Computed values

HSEsol predicts that In4GaSb5 in I-4 has a calculated E_gap of 0.24 eV. Experimentally, Ga0.2In0.8Sb (alloy, F-43m) has a band gap of 0.23 eV (polycrystal, 300 K, electrical and optical).

HSE06+D3(BJ) gives CdBiSbF8 in Cm a heat of formation of -2.35 eV per atom.